Simulation summary

crystal; symmetry; case; method; remark; result
Li2YLuS4; I-4m2, #119; -; r2SCAN-L; -; volume per atom 19.7 Å³/atom
Mg4CdBeS6; P2/m; -; hybrid DFT (HSE06); -; "ρ_calc 3.247 g/cm³; average nearest-neighbor distance 2.453 Å; unit-cell edge length a 6.374 Å; length of lattice vector b 3.686 Å; cell parameter along the c axis 8.949 Å; ∠(a, c) of the conventional cell 91.34 deg"
As2WTe3; P-3m1, #164; -; r2SCAN+rVV10; -; "ρ_calc 8.020 g/cm³; average nearest-neighbor distance 2.810 Å; unit-cell edge length a 3.849 Å; mean bond length between the W site and its 3 nearest neighbours 2.609 Å"
Sr2FeCrSe6; Fm-3m, #225; -; PET-OMat-S (machine-learned potential); -; formation energy per atom -0.74 eV atom⁻¹
Y5ScIn2O2; Amm2, #38; -; hybrid DFT (HSE06); -; N(E) within ~0.2 eV of EF 0.524 states/eV per atom
CsMnC3N3; Fm-3m, #225; -; OFR2; -; net spin moment 0.12 Bohr magnetons per atom
NaLaNiCuAs2; P-6m2, #187; -; DFT (PBEsol); -; volume per atom 19.8 Å³/atom
V2MoNi; P4/mmm, #123; -; hybrid DFT (HSE06); doubtful: it includes the strain energy of another functional's geometry; formation energy per atom -0.01 eV atom⁻¹
C22H2F10O2Se3; P-1, #2; -; rVV10; -; calculated minimum direct band gap 1.544 eV
CrPt4Ni3; I4/mmm, #139; -; HISS; -; "N(E) within ~0.2 eV of EF 0.303 states/eV per atom; DOS spin polarization near EF -41.91 %; largest local magnetic moment (spin contribution) 3.114 μ_B"
Zn4Te3S; Amm2, #38; -; M08-SO; -; calculated E_gap 3.19 eV
RbInI4O12; C2; -0.5% biaxial strain in the (001) plane; M06-HF; -; calculated minimum direct band gap 11.15 eV
HfZr2STe5; Cm, #8; -; r2SCAN+rVV10; -; calculated E_gap 0.00 eV
Pb2Cd2S3Se; R3m, #160; with the lattice vectors of Pb2Zn2S3Se; GW (G₀W₀@r2SCAN); -; calculated E_gap 0.88 eV
ScInAl2N4; P3m1, #156; -; DFT (r2SCAN); -; calculated E_gap 2.13 eV
TaPd; P4/nmm, #129; -2% uniaxial deformation along [100]; MS-PBEl; -; "N(E) within ~0.2 eV of EF 0.525 states/eV per atom; average Fermi velocity 4.656 10⁵ m/s; elastic strain energy 2.590 meV atom⁻¹; longitudinal stress in uniaxial tension (+) or compression (−) -2.344 GPa"